First-principles data

At the PBEsol level, Sr3Sc2ZrO9 in P-3m1, trigonal shows a cell volume per atom of 14 Å³/atom. According to HISS, Ca3Ag2Al in P4/mmm, tetragonal has a cell volume per atom of 26 Å³/atom.